ordered Mg0.5Hg0.5S0.75Se0.25 (R3m, #160) / hybrid DFT (HSE06) (remark: doubtful: it includes the strain energy of another functional's geometry) / enthalpy of formation -0.9 eV/atom
LaO3 (Cmcm) / SCAN (remark: doubtful: it includes the strain energy of another functional's geometry) / enthalpy of formation -2.4 eV/atom
In2Zn2O5 (P-3m1, #164) / r²SCAN+rVV10 / enthalpy of formation -1.6 eV/atom
Ti3SSe5 (Cm) / rev-vdW-DF2 / enthalpy of formation -1.2 eV/atom